When AuIn2 (Fm-3m) is measured, the resistivity is 6.3 μΩ cm (273 K). r²SCAN gives AuIn2 (P4/mmm) a phonon contribution to the c-axis resistivity at 300 K of 20.15 micro-ohm cm, a λep of 0.750 and an electron mean free path at 300 K of 6.680 nm.

r²SCAN gives BaCaIr2N2 (P-4m2) (remark: doubtful) a phonon contribution to the c-axis resistivity at 300 K of 75.82 micro-ohm cm and an electron mean free path at 300 K of 29.40 nm.

r²SCAN predicts that Ta4VCN4 (P3m1) (remark: doubtful) has a phonon contribution to the c-axis resistivity at 300 K of 438.4 micro-ohm cm.

r²SCAN gives ordered Hf0.5Zr0.5B2 (P6/mmm) (remark: doubtful: two programs disagree under PBEsol) a phonon contribution to the c-axis resistivity at 300 K of 6.301 micro-ohm cm.

r²SCAN gives LaRhBN (P4/nmm) a phonon contribution to the c-axis resistivity at 300 K of 19.13 micro-ohm cm and an electron mean free path at 300 K of 13.50 nm.

r²SCAN gives Zn5AuCu2 (I4/mmm) a phonon contribution to the c-axis resistivity at 300 K of 5.138 micro-ohm cm.

PBEsol gives ZrTa2Al4 (I4/mmm) (remark: doubtful: two programs disagree under PBEsol) a phonon contribution to the c-axis resistivity at 300 K of 29.65 micro-ohm cm.

PBEsol gives Ca2PdCuP2 (P-6m2) (remark: doubtful) a phonon contribution to the c-axis resistivity at 300 K of 1204 micro-ohm cm.